Calculated properties

| Crystal | Case | Method | Remark | Singlet–triplet electronic energy gap (E_S − E_T) [eV] |
|---|---|---|---|---|
| gaseous SiI⁻ | triplet, anion of: iodosilylidyne radical | B2GP-PLYP-D3(BJ)//ωB97X-D3(BJ) | the singlet is spin-contaminated, so the true gap is probably about twice this | 0.24 |
| gaseous WF3⁻ | triplet, anion of: tungsten trifluoride | ωB97M-V//ωB97X-D3(BJ) | the singlet is spin-contaminated, so the true gap is probably about twice this | 0.37 |
| gaseous BiS⁻ | triplet, anion of: bismuth monosulfide | ωB97M-V//ωB97X-D3(BJ) | the singlet is spin-contaminated, so the true gap is probably about twice this | 0.19 |
| gaseous ZrCpH | name: (cyclopentadienyl)hydridozirconium | ωB97M-V//ωB97X-D3(BJ) | the singlet is spin-contaminated, so the true gap is probably about twice this | 0.10 |
| gaseous IrOBr2⁻ | triplet, anion of: dibromooxoiridium | B2GP-PLYP-D3(BJ)//ωB97X-D3(BJ) | the singlet is spin-contaminated, so the true gap is probably about twice this | 0.20 |
| gaseous TaOI2⁻ | triplet, anion of: diiodooxotantalum | PBE0-D3(BJ)//ωB97X-D3(BJ) | the singlet is spin-contaminated, so the true gap may differ much; a ground state's spin is unsure | 0.13 |
| gaseous VS2⁻ | triplet, anion of: vanadium disulfide | ωB97M-V//ωB97X-D3(BJ) | the singlet is spin-contaminated, so the true gap is probably about twice this | 0.46 |
| gaseous CoCp(CO) | name: carbonyl(cyclopentadienyl)cobalt | ωB97M-V//ωB97X-D3(BJ) | the singlet is spin-contaminated, so the true gap is probably about twice this | 0.57 |
| gaseous TiFCl2⁻ | triplet, anion of: dichlorofluorotitanium | PBE0-D3(BJ)//ωB97X-D3(BJ) | the singlet is spin-contaminated, so the true gap may differ much | 0.24 |
| gaseous Cu(OH)(Me-amd)⁺ | triplet, cation of: (N,N'-dimethylacetamidinato)(hydroxo)copper | PBE0-D3(BJ)//ωB97X-D3(BJ) | the singlet is spin-contaminated, so the true gap is probably about twice this; a ground state's spin is unsure | 0.08 |
| gaseous Os(OH)2 | name: dihydroxoosmium | ωB97M-V//ωB97X-D3(BJ) | the singlet is spin-contaminated, so the true gap may differ much; a ground state's spin is unsure | 0.16 |
| gaseous WH5⁻ | triplet, anion of: tungsten pentahydride | ωB97M-V//ωB97X-D3(BJ) | the singlet is spin-contaminated, so the true gap is probably about twice this | 0.31 |